Computed values

formula  space group  functional  result
MgSn5Te6 (magnesium tin telluride)  C2/m, no. 12  r2SCAN shifted to the HSE06 gap + spin-orbit coupling  long-wavelength refractive index 6.11; high-frequency dielectric constant 37.4; index of refraction n for 589 nm light 4.16; birefringence Δn at long wavelengths 0.323; double refraction for 589 nm light 0.281; E_onset (direct absorption, α = 1/μm) 0.35 eV
Li3ClF2  Immm, no. 71  r2SCAN shifted to the HSE06 gap  long-wavelength refractive index 1.55; high-frequency dielectric constant 2.39; index of refraction n for 589 nm light 1.56; birefringence Δn at long wavelengths 0.027; double refraction for 589 nm light 0.028; V_d 68
Cs2CuVSe4 (cesium copper vanadium selenide)  Fddd, no. 70  r2SCAN+rVV10 shifted to the HSE06 gap  long-wavelength refractive index 2.33; high-frequency dielectric constant 5.44; index of refraction n for 589 nm light 2.68; birefringence Δn at long wavelengths 0.258; double refraction for 589 nm light 0.418; E_onset (direct absorption, α = 1/μm) 2.35 eV
CaHfIrO6 (calcium hafnium iridium oxide)  P-31c, no. 163  r2SCAN shifted to the HSE06 gap  long-wavelength refractive index 2.38; high-frequency dielectric constant 5.68; index of refraction n for 589 nm light 2.96; birefringence Δn at long wavelengths 0.265; double refraction for 589 nm light 0.596; E_onset (direct absorption, α = 1/μm) 2.10 eV
SrPdP6 (strontium palladium phosphide)  C2/m, no. 12  r2SCAN shifted to the HSE06 gap  long-wavelength refractive index 3.60; high-frequency dielectric constant 13.0; index of refraction n for 589 nm light 3.20; birefringence Δn at long wavelengths 1.013; double refraction for 589 nm light 0.952; E_onset (direct absorption, α = 1/μm) 0.79 eV
CaHfSiO5  C2/c, no. 15  r2SCAN shifted to the HSE06 gap  long-wavelength refractive index 1.79; high-frequency dielectric constant 3.19; index of refraction n for 589 nm light 1.81; birefringence Δn at long wavelengths 0.052; double refraction for 589 nm light 0.056; V_d 55
Sc3SBr4Cl3  P3m1, no. 156  r2SCAN+rVV10 shifted to the HSE06 gap  long-wavelength refractive index 2.01; high-frequency dielectric constant 4.05; index of refraction n for 589 nm light 2.09; birefringence Δn at long wavelengths 0.091; double refraction for 589 nm light 0.109; V_d 19
TlPdBr3 (thallium palladium bromide)  C2/c, no. 15  r2SCAN+rVV10 shifted to the HSE06 gap  long-wavelength refractive index 2.31; high-frequency dielectric constant 5.32; index of refraction n for 589 nm light 2.58; birefringence Δn at long wavelengths 0.227; double refraction for 589 nm light 0.403; E_onset (direct absorption, α = 1/μm) 2.13 eV
ZrAuIn  F-43m  r2SCAN shifted to the HSE06 gap  long-wavelength refractive index 4.50; high-frequency dielectric constant 20.2; index of refraction n for 589 nm light 5.08; E_onset (direct absorption, α = 1/μm) 0.89 eV; computed excess of the optical onset over the energy gap 0.21 eV; E_onset (direct absorption, α = 10/μm) 1.27 eV
MnV5Cl12  C2/m  r2SCAN+U+rVV10 shifted to the HSE06 gap  long-wavelength refractive index 1.87; high-frequency dielectric constant 3.51; index of refraction n for 589 nm light 1.91; birefringence Δn at long wavelengths 0.076; double refraction for 589 nm light 0.088; V_d 35
C11H16N4O  P-1, no. 2  r2SCAN+rVV10 shifted to the HSE06 gap  long-wavelength refractive index 1.74; high-frequency dielectric constant 3.02; index of refraction n for 589 nm light 1.78; birefringence Δn at long wavelengths 0.327; double refraction for 589 nm light 0.373; V_d 28
Tl3YBi2Se6  C2/m  r2SCAN shifted to the HSE06 gap + spin-orbit coupling  long-wavelength refractive index 3.75; high-frequency dielectric constant 14.0; index of refraction n for 589 nm light 4.68; birefringence Δn at long wavelengths 0.117; double refraction for 589 nm light 0.393; E_onset (direct absorption, α = 1/μm) 1.26 eV
C12H8Cl2N2  P21/c  r2SCAN+rVV10 shifted to the HSE06 gap  long-wavelength refractive index 1.92; high-frequency dielectric constant 3.68; index of refraction n for 589 nm light 2.03; birefringence Δn at long wavelengths 0.616; double refraction for 589 nm light 0.809; E_onset (direct absorption, α = 1/μm) 3.13 eV
Cd2TeSe  I-42d  r2SCAN+rVV10 shifted to the HSE06 gap  long-wavelength refractive index 2.60; high-frequency dielectric constant 6.77; index of refraction n for 589 nm light 2.85; birefringence Δn at long wavelengths 0.003; double refraction for 589 nm light 0.014; E_onset (direct absorption, α = 1/μm) 1.53 eV
K3USb3Se8  R-3m  r2SCAN+rVV10 shifted to the HSE06 gap  long-wavelength refractive index 2.82; high-frequency dielectric constant 7.94; index of refraction n for 589 nm light 3.22; birefringence Δn at long wavelengths 0.387; double refraction for 589 nm light 0.633; E_onset (direct absorption, α = 1/μm) 2.24 eV
LiGdNiGe (lithium gadolinium nickel germanide)  F-43m, no. 216  r2SCAN shifted to the HSE06 gap  long-wavelength refractive index 4.52; high-frequency dielectric constant 20.4; index of refraction n for 589 nm light 3.72; E_onset (direct absorption, α = 1/μm) 1.22 eV; computed excess of the optical onset over the energy gap 0.44 eV; E_onset (direct absorption, α = 10/μm) 1.27 eV
Li2CrO2 (lithium chromium oxide)  Immm, no. 71  r2SCAN+U shifted to the HSE06 gap  long-wavelength refractive index 1.96; high-frequency dielectric constant 3.82; index of refraction n for 589 nm light 2.04; birefringence Δn at long wavelengths 0.184; double refraction for 589 nm light 0.268; V_d 15
C24H12B2N4S4  P-1, no. 2  r2SCAN+rVV10 shifted to the HSE06 gap  long-wavelength refractive index 2.26; high-frequency dielectric constant 5.09; birefringence Δn at long wavelengths 1.179; double refraction for 589 nm light 1.988; E_onset (direct absorption, α = 1/μm) 1.22 eV; computed excess of the optical onset over the energy gap 0.01 eV
Fe5O7F3  Pmn2_1, no. 31  r2SCAN+U shifted to the HSE06 gap  long-wavelength refractive index 2.78; high-frequency dielectric constant 7.71; index of refraction n for 589 nm light 3.01; birefringence Δn at long wavelengths 0.339; double refraction for 589 nm light 0.372; E_onset (direct absorption, α = 1/μm) 1.49 eV
K2Zr3OF12  R-3m, no. 166  r2SCAN shifted to the HSE06 gap  long-wavelength refractive index 1.57; high-frequency dielectric constant 2.48; index of refraction n for 589 nm light 1.59; birefringence Δn at long wavelengths 0.009; double refraction for 589 nm light 0.009; V_d 71
YAlS3  R-3  r2SCAN shifted to the HSE06 gap  long-wavelength refractive index 2.47; high-frequency dielectric constant 6.09; index of refraction n for 589 nm light 2.61; birefringence Δn at long wavelengths 0.008; double refraction for 589 nm light 0.017; V_d 13
C2H8N4O4Se  P-1, no. 2  r2SCAN+rVV10 shifted to the HSE06 gap  long-wavelength refractive index 1.68; high-frequency dielectric constant 2.83; index of refraction n for 589 nm light 1.71; birefringence Δn at long wavelengths 0.236; double refraction for 589 nm light 0.251; V_d 42
Gd2Zr2O7  C2/m  r2SCAN shifted to the HSE06 gap  long-wavelength refractive index 1.87; high-frequency dielectric constant 3.49; index of refraction n for 589 nm light 1.90; birefringence Δn at long wavelengths 0.034; double refraction for 589 nm light 0.036; V_d 42
LaHBr2  P6_3/mmc, no. 194  r2SCAN+rVV10 shifted to the HSE06 gap  long-wavelength refractive index 2.03; high-frequency dielectric constant 4.12; index of refraction n for 589 nm light 2.09; birefringence Δn at long wavelengths 0.080; double refraction for 589 nm light 0.092; V_d 25
TlVO2(TeO3)  Pna2_1, no. 33  r2SCAN shifted to the HSE06 gap  long-wavelength refractive index 2.26; high-frequency dielectric constant 5.09; index of refraction n for 589 nm light 2.37; birefringence Δn at long wavelengths 0.119; double refraction for 589 nm light 0.137; V_d 14
CsScTe2 (cesium scandium telluride)  R-3m, no. 166  r2SCAN+rVV10 shifted to the HSE06 gap  long-wavelength refractive index 2.64; high-frequency dielectric constant 6.96; index of refraction n for 589 nm light 3.25; birefringence Δn at long wavelengths 0.183; double refraction for 589 nm light 0.609; E_onset (direct absorption, α = 1/μm) 2.17 eV
Ba4OI6  P63mc  r2SCAN shifted to the HSE06 gap + spin-orbit coupling  long-wavelength refractive index 1.99; high-frequency dielectric constant 3.94; index of refraction n for 589 nm light 2.04; birefringence Δn at long wavelengths 0.007; double refraction for 589 nm light 0.009; V_d 24
Cd(SH)2  P-1, no. 2  r2SCAN+rVV10 shifted to the HSE06 gap  long-wavelength refractive index 2.02; high-frequency dielectric constant 4.06; index of refraction n for 589 nm light 2.08; birefringence Δn at long wavelengths 0.040; double refraction for 589 nm light 0.057; V_d 20
Lu2TiO5  C2/c  r2SCAN shifted to the HSE06 gap  long-wavelength refractive index 2.08; high-frequency dielectric constant 4.32; index of refraction n for 589 nm light 2.13; birefringence Δn at long wavelengths 0.081; double refraction for 589 nm light 0.087; V_d 30
ZnMn3O10 (zinc manganese oxide)  P-1, no. 2  r2SCAN+U+rVV10 shifted to the HSE06 gap  long-wavelength refractive index 2.05; high-frequency dielectric constant 4.19; index of refraction n for 589 nm light 2.13; birefringence Δn at long wavelengths 0.343; double refraction for 589 nm light 0.385; V_d 17
TlCuPuSe3 (thallium copper plutonium selenide)  Cmcm, no. 63  r2SCAN+rVV10 shifted to the HSE06 gap  long-wavelength refractive index 3.22; high-frequency dielectric constant 10.4; index of refraction n for 589 nm light 2.52; birefringence Δn at long wavelengths 0.605; double refraction for 589 nm light 0.602; E_onset (direct absorption, α = 1/μm) 1.29 eV
C20H20CdN2O8  P-1, no. 2  r2SCAN+rVV10 shifted to the HSE06 gap  long-wavelength refractive index 1.77; high-frequency dielectric constant 3.13; index of refraction n for 589 nm light 1.82; birefringence Δn at long wavelengths 0.256; double refraction for 589 nm light 0.296; E_onset (direct absorption, α = 1/μm) 3.71 eV